Computed values

## unsupported (100) nanosheet comprising 6 cationic layers of antipolar Pbca-Hf0.5Zr0.5O2, Miller indices referred to a 10.0 × 5.2 × 5.1 Å cell, alternating Hf and Zr planes, 2 HF adsorbed per 27 Å² cell on each surface
r2SCAN+rVV10 results
remark: not checked against measurements
change from the bulk in the spacing between cation layers 1 and 2 (counted from the surface, mean of both faces): -0.1 %
change from the bulk in the spacing between cation layers 2 and 3 (counted from the surface, mean of both faces): 0.0 %
change from the bulk in the spacing between cation layers 3 and 4 (counted from the surface, mean of both faces): 0.0 %

## 2-cation-layer free-standing (110) slab of α-PbO2-structured SnO2 (Pbcn), orientation given in the axes of a 4.7 × 5.7 × 5.2 Å cell, both faces clean
r2SCAN+rVV10 results
remark: this method missed its lab check
change from the bulk in the spacing between cation layers 1 and 2 (counted from the surface, mean of both faces): -1.8 %

## free-standing (001) nanosheet of β-Ga2O3 (C2/m) containing 6 layers of cations, (2×1) cell, 1 × (O replaced by 2 Cl) on each face per 37 Å² cell, indexed on a 12.2 × 3.0 × 5.8 Å cell
r2SCAN+rVV10 results
remark: not checked against measurements
change from the bulk in the spacing between cation layers 1 and 2 (counted from the surface, mean of both faces): 7.6 %
change from the bulk in the spacing between cation layers 2 and 3 (counted from the surface, mean of both faces): 0.4 %

## wurtzite ZnO (0001) slab model (space group P63mc, 6 cation layers, no substrate), 2×2 supercell, 4 NH2⁻ adsorbed on the positive surface and as many H⁺ on the negative surface per 36 Å² cell
r2SCAN+rVV10 results
remark: not checked against measurements
change from the bulk in the spacing between cation layers 1 and 2 (counted from the polarization's positive face): -4.7 %
change from the bulk in the spacing between cation layers 2 and 3 (counted from the polarization's positive face): 0.8 %
change from the bulk in the spacing between cation layers 3 and 4 (counted from the polarization's positive face): 0.3 %
change from the bulk in the spacing between cation layers 4 and 5 (counted from the polarization's positive face): 0.4 %
change from the bulk in the spacing between cation layers 5 and 6 (counted from the polarization's positive face): 0.1 %